At the transition-state theory on optB88-vdW//r2SCAN+rVV10 level, the reaction O-[C4H12NSi]* + HfCp2Me2 → O-Hf(C5H5)2Me* + [C4H12NSi]Me (HfCp2Me2 = bis(cyclopentadienyl)dimethylhafnium) at a full inhibitor layer of bis(dimethylamino)dimethylsilane (bound by SiMe2(NMe2)2 + H* → SiC4H12N* + C2H7N; 2.1 per nm²), less one molecule per cell, on amorphous SiO2 with 4.1 OH per nm² (1.45 nm² cell, gas at 10 Pa) (remark: not checked against measurements; a higher saddle may lie on the way; from a constrained structure, not a true saddle; one patch of a glass that a learned potential made; the reference layer relaxed to a lower form; the slab has a lower form; with estimated vibrations) shows a log10 of the net rate per site in s⁻¹ at 150 °C, for this reaction in the absence of competing ones of -26.0, a log10 of the net rate per site in s⁻¹ at 250 °C, for this reaction in the absence of competing ones of -21.3 and a log10 of the net rate per site in s⁻¹ at 350 °C, for this reaction in the absence of competing ones of -18.1.

At the transition-state theory on optB88-vdW//r2SCAN+rVV10 level, the reaction [C2H2N3]* + HfCl4 → Cl* + [C2H2N3]HfCl3 at a full inhibitor layer of 1,2,4-triazole (bound by triazole + NH2* → C2H2N3* + NH3; 3.4 per nm²), less one molecule per cell, on amorphous Si3N4 with 4.3 NH2 and 4.3 NH per nm² (1.16 nm² cell, gas at 10 Pa) (remark: not checked against measurements; from a constrained structure, not a true saddle; its edge-sharing tetrahedra may be unusually reactive; one patch of a glass that a learned potential made; the slab has a lower form; with estimated vibrations) shows a log10 of the net rate per site in s⁻¹ at 150 °C, for this reaction in the absence of competing ones of -14.1, a log10 of the net rate per site in s⁻¹ at 250 °C, for this reaction in the absence of competing ones of -8.9 and a log10 of the net rate per site in s⁻¹ at 350 °C, for this reaction in the absence of competing ones of -5.4.